Simulation summary

Crystal	System	Method	Remark	RA_↑ [fΩ m²]	Spin-down specific resistance [fΩ m²]
symmetric Σ7 (321)[-111] tilt grain boundary in RuAl (CsCl structure) decorated with Mn on Al sites	1.0 solute atoms per nm²	PBEsol + Landauer transport	the same calculation in r2SCAN missed its lab check on pure metals' clean boundaries; the solute hardly binds there; the solute's site lies off the boundary plane; what a magnetic solute adds depends strongly on the functional; may not be converged	2.51	2.43
Co at the Al site of the Σ11 (113) symmetric tilt grain boundary about [1-10] in L1₂ Al₃Sc	1.81 solute atoms per nm²	LDA + Landauer transport	the same calculation in r2SCAN missed its lab check on pure metals' clean boundaries; the solute hardly binds there; the solute's site lies off the boundary plane; what a magnetic solute adds depends strongly on the functional; the functionals differ on the solute's moment; may not be converged; its magnetic state is unsure	3.74	3.74
Co on the Si site at the Σ9 (221)[1-10] symmetric tilt GB in CaF₂-type CoSi₂	0.79 solute atoms per nm²	r2SCAN + Landauer transport	this method missed its lab check on pure metals' clean boundaries; a lower, rearranged form isn't counted; what a magnetic solute adds depends strongly on the functional; the functionals differ on the solute's moment; may not be converged	4.97	6.19
Co solute at the Σ9 (221)[1-10] STGB in fcc Ir	substituting for Ir, 1.13 solute atoms per nm²	PBEsol + Landauer transport	the same calculation in r2SCAN missed its lab check on pure metals' clean boundaries; what a magnetic solute adds depends strongly on the functional; may not be converged	1.33	1.25
Mn substituting for Cu at the Σ5 (310)[001] symmetric tilt grain boundary in θ-CuAl2	1.1 solute atoms per nm²	LDA + Landauer transport	the same calculation in r2SCAN missed its lab check on pure metals' clean boundaries; may include another fault beside the boundary; the solute hardly binds there; the solute's site lies off the boundary plane; the functionals differ widely on the added resistance; what a magnetic solute adds depends strongly on the functional; the functionals differ on the solute's moment; may not be converged	1.05	1.46